Crystal, System, Method, Remark, Shortest Rh(adsorbate)–Rh(surface) bond length [angstrom], Closest Cl(ads)–Rh(surf) contact [angstrom], Rh–Cl bond distance in the adsorbate [angstrom]
RhCl(ads) on O-precovered Rh(211) with an O areal density of 15.0 × 10^14 cm⁻², surface cell area 1.07 nm², rev-vdW-DF2, "the surface itself rearranges; the layer rearranges into a higher form than its reference, and a lower one may exist; the search may have missed a lower arrangement of the layer", 2.51, 2.49, 2.31